Computed values

When an O atom (bonded to 1 C at 1.39 Å and 1 Si at 1.64 Å with an angle of 104°; bonded to the added C; 2.0 Å into the amorphous SiO2 from the interface at the C face (000-1) of 4H-SiC) at interstitial C (charge -1; spin moment 1 μB; 1.8 Å into the amorphous SiO2 from the interface at the C face (000-1) of 4H-SiC) in a stack of SiO2 on the polar planes of SiC (4H polytype) is calculated with HSE06 hybrid DFT (remark: one small model of the interface), the q_O (IAO, ground state) is -0.59 e.